KPaO3 (space group Pm-3m) was studied in DFT-HSE06, where its calculated smallest direct gap equals 5.36 eV. orthorhombic Na$_{2}$CaI$_{4}$ (space group Cmmm) was studied in DFT-HSE06, where its calculated smallest direct gap equals 4.96 eV. Within DFT-HSE06, rhombohedral BiMgO$_{3}$ (space group R3) is found to have a calculated smallest direct gap of 2.61 eV and a calculated fundamental gap including spin–orbit effects of 1.96 eV. Within DFT-HSE06, tetragonal Hg$_{3}$BeTe$_{4}$ (space group I$\bar{4}$2m) is found to have a calculated smallest direct gap of 0.87 eV. orthorhombic InCrO$_{3}$ (space group Pnma) was studied in r²SCAN+U, where its calculated smallest direct gap equals 2.18 eV. orthorhombic HgZn$_{2}$S$_{3}$ (space group Fdd2) was studied in DFT-HSE06, where its calculated smallest direct gap equals 2.15 eV. YAgBi2S5 (space group C2/m) was studied in DFT-HSE06, where its calculated smallest direct gap equals 1.33 eV, its D$_{calc}$ equals 5.90 g/cm³ and its energy above the convex hull of competing phases equals 66 meV per atom. triclinic LiSn(PO$_{4}$)(OH) (space group P$\bar{1}$) was studied in DFT-HSE06, where its calculated smallest direct gap equals 4.17 eV. Within r²SCANh, monoclinic ZnSnO$_{2}$ (space group C2/m) is found to have a calculated smallest direct gap of 2.86 eV, a D$_{calc}$ of 5.90 g/cm³ and an energy above the convex hull of competing phases of 144 meV per atom. Cu2CdBr4 (space group I-42m) was studied in DFT-HSE06, where its calculated smallest direct gap equals 2.35 eV. cubic Sr$_{3}$N$_{2}$ (space group Ia$\bar{3}$) was studied in DFT-HSE06, where its calculated smallest direct gap equals 1.21 eV. Within DFT-HSE06, trigonal In$_{2}$VTe$_{4}$ (space group P$\bar{3}$m1) is found to have a calculated smallest direct gap of 1.13 eV. Within r²SCAN+U, monoclinic Fe$_{2}$O(PO$_{4}$) (space group C2/c) is found to have a calculated smallest direct gap of 0.60 eV. Within DFT-HSE06, rhombohedral RbSbF$_{6}$ (space group R$\bar{3}$) is found to have a calculated smallest direct gap of 7.77 eV. Within DFT-HSE06, orthorhombic CsBaI$_{3}$ (space group Pnma) is found to have a calculated smallest direct gap of 4.74 eV. monoclinic BaSrSiO$_{4}$ (space group P2$_{1}$/m) was studied in DFT-HSE06, where its calculated smallest direct gap equals 6.32 eV. CsPaO3 (space group Pm-3m) was studied in DFT-HSE06, where its calculated smallest direct gap equals 4.95 eV, its D$_{calc}$ equals 7.97 g/cm³ and its energy above the convex hull of competing phases equals 35 meV per atom. Within DFT-HSE06, rhombohedral BiMg$_{2}$FeO$_{6}$ (space group R3) is found to have a calculated smallest direct gap of 2.51 eV. orthorhombic Li$_{2}$MgH$_{4}$ (space group Cmmm) was studied in DFT-HSE06, where its calculated smallest direct gap equals 5.06 eV. Within DFT-HSE06, cubic Rb$_{2}$B$_{12}$H$_{12}$ (space group Fm$\bar{3}$) is found to have a calculated smallest direct gap of 6.70 eV. Within DFT-HSE06, tetragonal Ba(PF$_{6}$)$_{2}$ (space group P$\bar{4}$m2) is found to have a calculated smallest direct gap of 10.10 eV. Within DFT-HSE06, orthorhombic Ba$_{2}$SiS$_{4}$ (space group Pnma) is found to have a calculated smallest direct gap of 4.10 eV. tetragonal Zn$_{2}$SiTe$_{4}$ (space group I$\bar{4}$2m) was studied in DFT-HSE06, where its calculated smallest direct gap equals 2.30 eV and its calculated fundamental gap including spin–orbit effects equals 1.67 eV. Within DFT-HSE06, cubic CsCaBr$_{3}$ is found to have a calculated smallest direct gap of 5.97 eV and a calculated fundamental gap including spin–orbit effects of 5.61 eV.